First-principles data

Crystal & Space group & Functional & Heat of formation [eV atom⁻¹] \\
\hline
Ta$_{15}$C$_{13}$ & Immm & DFT (PBEsol) & -0.7 \\
BiScO$_{4}$ & I4$_{1}$md & DFT (r2SCAN) & -2.1 \\